Calculated properties

Task: estimate the r2SCAN result for a Ga atom (bonded to 4 O; 2.81 Å from the defect) at interstitial H (charge +1; as a hydroxyl; nearest metals Zn at 2.3 Å, Zn at 2.4 Å, Ga at 2.5 Å, Ga at 2.8 Å and In at 3.2 Å) in InGaZnO4 (amorphous, quench rate = 270 K/ps) (remark: not checked against measurements; a learned potential made the glass; without the cell's charged background, about 0.2 eV higher per unit of positive charge; with the core hole its sign may differ).
Answer: Ga 1s binding energy shift in the initial-state approximation, relative to the Ga mean in the pristine film 0.30 eV and defect-induced initial-state shift in the Ga 1s binding energy of the same atom 0.36 eV

Q: What does ωB97X-D3(BJ) give for the gas-phase protolysis AlH(CH3)2 + HI → Al(CH3)2I + H2?
A: The ΔSr(T = 298 K, P = 1 bar) is -25.3 J/(mol K) and the ZPE contribution to the enthalpy of reaction is -1.1 kJ mol⁻¹.